First-principles data

Crystal; Space group; Case; Theory; Remark; Result
Zr₃Se₅Te; R3; -3% biaxial strain in the (0001) plane; r²SCAN+D3(BJ); -; "cell length a 6.417 Å; cell parameter along the c axis 19.22 Å; mass per unit volume 5.786 g/cc; mean nearest-neighbour distance 2.688 Å; distance from tellurium to the closest atom in its first coordination shell 2.878 Å; distance from tellurium to the furthest atom in its first coordination sphere 2.878 Å"
MnAlBSnO₆; R3; -; PBEsol+DMFT; -; "largest lasting magnetic moment of any d shell in the paramagnetic regime 4.826 μ_B; maximum equal-time d-shell moment 4.843 μ_B"
GaNiHf₄N₂; P6̄m2; on the lattice of Hf4ZnGaN2; optB88-vdW; -; electronic density of states near the Fermi level (within about 0.2 eV) 0.620 states/eV per atom
Ni₇Pt₃Fe₂; C2/m; -; GGA-PBEsol; -; frequency of the lowest Γ-point optical mode (negative values denote imaginary frequencies) 83.19 1/cm
Cs2AgCl; Cmcm; -; SevenNet-0 (machine-learned potential); -; "arithmetic mean of the Voigt and Reuss shear moduli 8.73 GPa; Young's modulus (Voigt–Reuss–Hill average) 22.00 GPa; polycrystalline Poisson's ratio ν (Hill average) 0.260; longitudinal sound velocity v_l (polycrystalline) 2.732 km/s; polycrystalline shear wave velocity 1.556 km/s; Debye temperature from elastic wave velocities 142.6 K"
HfTeSe4; C2/m; -; DFT-LDA; -; incompressibility 46 GPa
Cr₂Ti₂HfN₅; R3m; +1.6% biaxial strain in the (0001) plane; HSE; -; "electronic density of states near the Fermi level (within about 0.2 eV) 0.159 states/eV per atom; spin polarization near E_F -17.86 %; largest local magnetic moment (spin contribution) 2.605 μ_B; E(ε) − E(0) 8.989 meV per atom; mean in-plane stress (negative in compression) 9.075 GPa"
ScAgSe₂; P3m1; -; PET-OMAD-S+D3(BJ) (machine-learned potential); -; "elastic stiffness coefficient c44 5.85 GPa; polycrystalline Poisson's ratio ν (Hill average) 0.418; longitudinal sound velocity v_l (polycrystalline) 3.875 km/s; polycrystalline shear wave velocity 1.457 km/s; Debye temperature from elastic wave velocities 175.6 K"
Sn₄GeTe₅; I4; -; r²SCAN; -; "cell length a 9.962 Å; cell parameter along the c axis 6.376 Å; mass per unit volume 6.223 g/cc; mean nearest-neighbour distance 2.970 Å; distance from tellurium to the closest atom in its first coordination shell 2.770 Å; distance from tellurium to the furthest atom in its first coordination sphere 3.606 Å"
GaNiZr; P6̄2m; -; PBEsol+DMFT; -; computed E_gap 0.00 eV
C₃H₉In; P4₂/n; at 4.5 GPa; PET-OMat-S+D3(BJ) (machine-learned potential); without LO-TO splitting; highest Γ-point phonon frequency 3159 1/cm
BiAlS; Cmc2₁; -1% biaxial strain in the (001) plane; r²SCAN; -; "electronic density of states near the Fermi level (within about 0.2 eV) 0.122 states/eV per atom; mean in-plane stress (negative in compression) -0.929 GPa"
MnScCsBr₆; P312; -; r²SCAN; doubtful; orientationally averaged effective hole mass (harmonic average) 4.456 m_0
MoTa₂TiO₆; R3; -; r²SCAN; doubtful: it includes the strain energy of another functional's geometry; heat of formation -2.42 eV per atom
Ag2ScAsSe4; Imma; -; r²SCAN; -; heat of formation -0.66 eV per atom
Al₅Ni₄Co; P3m1; -1.2% biaxial strain in the (0001) plane; GGA-PBEsol; -; mean atomic volume 12.3 Å³/atom